compound & space group & case & functional & result \\
\hline
Rh$_{4}$NiZn(010) surface & #12 & 3.9 Å thin film & r2SCAN+rVV10 & net moment 0.73 μB/atom \\
CaPtGa$_{5}$ & #123 & Zn$_\text{Ga}$ center (12-fold site), on 1 of 20 sublattice sites & r2SCAN meta-GGA & density of states within about 0.4 eV of the Fermi level 0.284 states/eV per atom \\